Computed values

Task: estimate the DFT (PBEsol) result for ScLaAl2Si2 (space group P-3m1, no. 164).
Answer: atomic volume 20 Å3/atom